[hybrid DFT (HSE06)] tetragonal Ru2GeZn (P4/mmm): single-crystal elastic constant C13 = 138.2 GPa, single-crystal elastic constant C33 = 296.3 GPa, single-crystal elastic constant C44 = 110.1 GPa, Poisson's ratio (Voigt–Reuss–Hill average) = 0.286, polycrystalline longitudinal sound velocity = 5.754 km/s, speed of sound (shear waves, polycrystal) = 3.151 km/s
[hybrid DFT (HSE06)] orthorhombic ordered Ga1.5Al0.5NSb (Pmm2): heat of formation = -0.01 eV per atom
[DFT (PBEsol)] tetragonal AuZr (P4/nmm): DOS within ~0.4 eV of EF = 0.539 states/eV per atom
[DFT (r2SCAN)] Li2LuYSe4 (P2/m), on the lattice of Li2LaYSe4: minimum optical phonon frequency ω_min at the Γ point (imaginary modes negative) = 52.03 1/cm, average ε∞ = 5.767, mean long-wavelength refractive index = 2.401